MgRh₂Al (space group P4/mmm) | HISS | Debye temperature derived from elastic moduli 500.8 K